DFT results

Within HSE06, In2AsP (P-4m2) is found to have a volume of 27.1 Å³ per atom.

Within r²SCAN, Hf3TiC4 (Pm-3m) is found to have a shear modulus of 191 GPa and a Young's modulus of 455 GPa.